Simulation summary

| Formula | Space group | Case | measured | Functional | Remark | E$_{vac}$ − E$_{VBM}$ [eV] |
|---|---|---|---|---|---|---|
| Zn$_3$S$_2$Te (10$\bar{1}$0) | P6$_3$mc, #186 | 10.3-Å-thick slab | - | HSE03+SOC | - | 4.98 |
| Cd$_4$ZnSe$_2$Te$_3$ (010) | Imm2, #44 | 6.6-Å-thick slab | - | hybrid DFT (HSE06) | - | 5.73 |
| In2AsBi | I-42d | (110) surface, 9.2 Å film | - | TASK | - | 4.60 |
| RbZnP (11$\bar{2}$0) | P$\bar{6}$m2, #187 | 10.1-Å-thick slab | - | r2SCAN+D3(BJ) | - | 3.58 |
| CsZnAs (11$\bar{2}$0) | P$\bar{6}$m2, #187 | 10.6-Å-thick slab | - | vdW-DF3-opt1 | - | 3.37 |
| Pt4S2Se3Te3 | Cm | sheet, 1 layer | - | HSE06+D3(BJ) | doubtful: this k-mesh is coarse for a metal | 4.55 |
| strontium peroxide (SrO$_2$) | - | film with its surfaces parallel to the (100) planes, thickness ~10 Å, Se replacing the outermost O atoms | - | HISS | - | 6.10 |
| Cd$_3$SnSe$_4$ (100) | I$\bar{4}$2m, #121 | 15.6-Å-thick slab | - | N12 | - | 4.77 |
| Mg$_3$ZnO$_4$ (100) | Imm2, #44 | 7.0-Å-thick slab | - | DFT (r2SCAN) | - | 5.28 |
| Ga$_3$SeS$_2$ | Cm, #8 | isolated sheet, 2 layers thick | - | r2SCAN+D3(BJ) | doubtful | 5.77 |
| Sn$_2$Te$_5$ (100) | C2/m, #12 | 17.5-Å-thick slab | - | SCAN | - | 4.76 |
| BiInO3 | Pnma | (001) surface, 5.6 Å film | - | r2SCAN+rVV10 | - | 5.69 |
| CdClI | P2$_1$/m, #11 | isolated sheet, thickness 1 layer | - | DFT-LDA | - | 6.63 |
| In$_3$Al$_2$N$_4$As (11$\bar{2}$0) | R3m, #160 | 5.3-Å-thick slab | - | SCAN+rVV10 | - | 5.09 |
| InAl4N5 | I-4 | (100) surface, 7.1 Å film | - | HISS | - | 6.91 |
| LiMgCl2Br | P21/m | (010) surface, 9.4 Å film | - | DFT (PBEsol) | - | 6.94 |
| ZrPbO4 | I41/a | (110) surface, 5.5 Å film | - | WC | - | 5.78 |
| AgTlO$_2$ (11$\bar{2}$0) | R$\bar{3}$m, #166 | 3.4-Å-thick slab | - | DFT (r2SCAN) | - | 5.68 |
| K$_2$PdS$_2$ (100) | Pbam, #55 | 13.6-Å-thick slab | - | hybrid DFT (HSE06) | - | 4.28 |
| CaHe$_2$ZrF$_6$ (110) | Fm$\bar{3}$m, #225 | 12.1-Å-thick slab | - | DFT (r2SCAN) | - | 9.16 |
| DySI | Pmmn, #59 | isolated sheet, thickness 1 layer | - | r2SCAN+D3(BJ) | not the ground state | 6.69 |
| rock-salt AgCl | Fm-3m | (001) surface, 8.2 Å film | AgCl (Fm-3m): ionisation energy 6 eV (photoemission threshold) | DFT (r2SCAN) | - | 5.68 |
| Al$_5$As$_2$Sb$_3$ (11$\bar{2}$0) | R3m, #160 | 6.3-Å-thick slab | - | DFT (r2SCAN) | - | 5.28 |
| Ga$_4$N$_2$PAs (010) | Cm, #8 | 5.3-Å-thick slab | - | DFT (r2SCAN) | - | 5.44 |
| wurtzite magnesium sulphide (11$\bar{2}$0) | P6$_3$mc, #186 | 18.1-Å-thick slab | - | r2SCAN+D4 | - | 6.78 |
| barium hexafluoronickelate(IV) (BaNiF$_6$) | R$\bar{3}$m, #166 | (11$\bar{2}$0)-oriented surface, 7.3-Å-thick slab | - | DFT (PBEsol) | - | 8.43 |
| Si$_2$GeSn (100) | Ama2, #40 | 12.1-Å-thick slab passivated with hydrogen | - | DFT (PBEsol) | - | 4.41 |
| Cs$_2$CaCdI$_6$ (10$\bar{1}$0) | P$\bar{3}$m1, #164 | 14.3-Å-thick slab | - | hybrid DFT (HSE06) | - | 6.15 |
| HgGa$_2$Se$_2$ | - | film with its surfaces parallel to the (010) planes, ~9 Å thick ({11-20} of the parent hexagonal lattice), outermost Se replaced by S | - | DFT (PBEsol) | - | 5.12 |
| CaLaAgSe$_3$ (010) | P2$_1$/m, #11 | 8.3-Å-thick slab | - | DFT (r2SCAN) | - | 6.01 |
| In$_3$Al$_2$AsSb$_4$ (100) | I$\bar{4}$m2, #119 | 6.7-Å-thick slab | - | hybrid DFT (HSE06) | - | 4.93 |
| CoO$_8$Cl$_2$ | R$\bar{3}$, #148 | isolated sheet, 2 layers thick | - | hybrid DFT (HSE06) | - | 9.32 |